| Compound | Space group | Functional | Result |
|---|---|---|---|
| Zr5In2B8 | P-6m2 | GGA-PBEsol | K_0 176 GPa |
| Hf2Zr2NbC4N | R-3m | r²SCAN | net spin moment 0.00 μB/atom |